First-principles data

According to r²SCAN, a substitutional P impurity in cubic C (Fd-3m) (sublattice concentration 1/54) (remark: doubtful) has a M_tot per cell of 0.267 μ_B and a largest single-site spin moment (m_max) of 0.022 μ_B.
According to LDA, As on the Ge site (site 2 of 3) in trigonal SiGe (P-3m1) (sublattice concentration 1/24) (remark: doubtful: the moment doesn't fit the electron count, so bands are partly filled on this k-mesh) has a M_tot per cell of 0.554 μ_B and a largest single-site spin moment (m_max) of 0.021 μ_B.
According to LDA, a neutral Al interstitial in Sc2GaAlO6 (R3) (40-atom cell) has a M_tot per cell of 0.932 μ_B and a largest single-site spin moment (m_max) of 0.200 μ_B.
At the revPBE level, W on the Ta site in rhombohedral Li2TaNbO6 (R3) (sublattice concentration 1/4) (remark: doubtful) shows a M_tot per cell of 0.321 μ_B and a largest single-site spin moment (m_max) of 0.140 μ_B.
According to GGA-PBEsol, neutral interstitial H in wurtzite MgTe (calculated in a cell of 36 atoms) (remark: doubtful) has a M_tot per cell of 0.009 μ_B and a largest single-site spin moment (m_max) of 0.001 μ_B.
At the r²SCAN level, vanadium on the Mo site in tetragonal WMoO6 (P4cc) (sublattice concentration 1/4) (remark: doubtful) shows a M_tot per cell of 1 μ_B.
At the r2SCAN+rVV10 level, a neutral Al vacancy defect (site 2 of 4) in trigonal Al4Se3S (P3m1) (calculated in a cell of 32 atoms) (remark: doubtful: the moment doesn't fit the electron count, so bands are partly filled on this k-mesh) shows a M_tot per cell of 0.556 μ_B and a largest single-site spin moment (m_max) of 0.037 μ_B.
At the LDA level, Se on the Br site in hexagonal Rb3Cl2Br (P-6m2) (sublattice concentration 1/4) shows a M_tot per cell of 1 μ_B and a largest single-site spin moment (m_max) of 0.880 μ_B.
According to PBEsol+U, Mn substituting for Zn in CdZnO2 (Cm) (under +3% of biaxial strain in the (10-10) plane (on the ordered crystal's own axes), 25% Mn) has a M_tot per cell of 4.984 μ_B and a largest single-site spin moment (m_max) of 4.538 μ_B.
According to r²SCAN, Sc on the Sr site (site 1 of 2) in monoclinic BaSr3F8 (C2/m) (Sc doping level: 16.7%) has a M_tot per cell of 0.944 μ_B and a largest single-site spin moment (m_max) of 0.561 μ_B.
According to GGA-PBE, Zn substituting for Fe in BaFe2S4 (P63) (1 in 8) has a M_tot per cell of 4 μ_B and a largest single-site spin moment (m_max) of 2.820 μ_B.
At the GGA-PBEsol level, Ge on the As site in chalcopyrite BeSiAs2 (sublattice concentration 1/16) (remark: doubtful) shows a M_tot per cell of 0.178 μ_B and a largest single-site spin moment (m_max) of 0.038 μ_B.